Simulation summary

We ran r2SCAN on ordered Mg0.4Cd0.4Hg0.2Te (space group Cm, monoclinic) (+2% biaxial strain in the (001) plane, other dimensions held) and found that its harmonic mean of the directional hole effective masses is 0.290 m_0, its energy difference ΔE with respect to the unstrained lattice is 6.923 meV/atom and its ⟨σ∥⟩ (tension positive) is 1.610 GPa. We ran AK13 on Ti3Pt2NiSi3 (space group P3m1, trigonal) (-1% uniaxial strain along [11-20]) (remark: doubtful) and found that its harmonic mean of the directional hole effective masses is 0.983 m_0. When C6H2F4O2 (space group P21/c) is calculated with LDA (remark: doubtful), the harmonic mean of the directional hole effective masses is 7.673 m_0. We ran r2SCAN on ordered In0.75Ga0.25Se0.75S0.25 (space group R3m, rhombohedral) and found that its harmonic mean of the directional hole effective masses is 0.268 m_0. We ran LDA on ordered Cs0.5K0.5GeAs (space group P3m1, trigonal) (remark: doubtful: the gap is so narrow that the bands may be inverted) and found that its harmonic mean of the directional hole effective masses is 0.200 m_0. We ran r²SCAN+rVV10 on Al2CF2 (space group R-3m, rhombohedral) (remark: doubtful) and found that its harmonic mean of the directional hole effective masses is 0.545 m_0. When ordered Si2.5Ge0.5P4 (space group Cc, monoclinic) is calculated with PBEsol, the harmonic mean of the directional hole effective masses is 1.614 m_0. We ran r²SCAN+D4 on BNH2 (space group P43212) (at 2 GPa) and found that its harmonic mean of the directional hole effective masses is 6.341 m_0.